Computed values

Q: What does DFT-PBEsol give for tetragonal ZrTiO₄ [#109] (external pressure of 6 GPa)?
A: The directionally averaged hole effective mass (harmonic mean) is 1.974 m₀.

Task: estimate the HISS result for triclinic AgSb₂Br₁₂ [#2] (ε_biax = +2.4% in the (001) plane).
Answer: calculated energy band gap 0.00 eV

Q: What does DFT (LDA) give for a two-dimensional crystal of SnS?
A: The directionally averaged hole effective mass (harmonic mean) is 0.156 m₀.

Q: What does vdW-DF-cx give for orthorhombic LaLuTa₂N₄O₂ [#42]?
A: The directionally averaged hole effective mass (harmonic mean) is 0.423 m₀.

Q: What does DFT-PBEsol give for BaCaSbH [P63mc]?
A: The lowest ω_opt(Γ) (< 0 if imaginary) is 44.98 cm^-1.

Task: estimate the DFT-PBEsol result for monoclinic Ni₇Ag₄ [#12] (using the Pt₇Ag₄ cell parameters).
Answer: density of states within about 0.4 eV of the Fermi energy 1.407 states/eV per atom, spin polarisation near the Fermi level -57.83 % and maximum local spin moment 0.623 Bohr magnetons

Q: What does HSEsol give for triclinic Ba₈Cd₃Cu₃Zn₂ [#1]?
A: The calculated energy band gap is 0.00 eV.

Q: What does hybrid DFT (HSE06) give for monoclinic Rb₃LiAg₂Bi₂ [#6]?
A: The calculated energy band gap is 1.10 eV.

Task: estimate the DFT (LDA) result for trigonal Ta₂WN₃ [#143] (ε_biax = -4.5% in the (0001) plane).
Answer: density of states within about 0.4 eV of the Fermi energy 0.395 states/eV per atom

Task: estimate the PET-OMAD-S (machine-learned potential) result for ScNbP2 [P4/mmm] (remark: without LO-TO splitting).
Answer: ω_max(Γ) 379 cm^-1

Task: estimate the hybrid DFT (HSE06) result for HfZrTa4Mo2C6 [Pm] (+1.5% biaxial strain in the (010) plane).
Answer: calculated energy band gap 0.00 eV

Q: What does WC give for tetragonal VGe₂ [#139]?
A: The density of states within about 0.2 eV of the Fermi energy is 0.432 states/eV per atom and the average vF is 4.801 10⁵ m/s.

Q: What does DFT (LDA) give for Hg3ZnS3Te [Pm]?
A: The calculated energy band gap is 0.00 eV.

Task: estimate the DFT (LDA) result for SeOCl2 [Pca21] (remark: doubtful).
Answer: directionally averaged hole effective mass (harmonic mean) 1.386 m₀

Q: What does optB88-vdW give for monoclinic CrAu₅ [#12]?
A: The density of states within about 0.4 eV of the Fermi energy is 0.402 states/eV per atom and the maximum local spin moment is 3.800 Bohr magnetons.

Q: What does SCAN give for orthorhombic In₃GaAs₂Sb₂ [#25] (uniaxial ε_[010] = +1%, ε⊥ = 0)?
A: The calculated energy band gap is 0.00 eV.